DFT results

Task: estimate the DD-RSH-CAM result for aluminum-site platinum in Al$_7$InN$_8$ [#8] (an ordered alloy, on the 2a site with 4 N neighbours at a mean 1.91 Å) (remark: spin-orbit coupling matters here, and is left out; less sure for a partly filled d or f shell; a charge may not be stable).
Answer: (3+/2+) defect level above the top of the valence band 0.07 eV and (3+/2+) defect level below the bottom of the conduction band 5.15 eV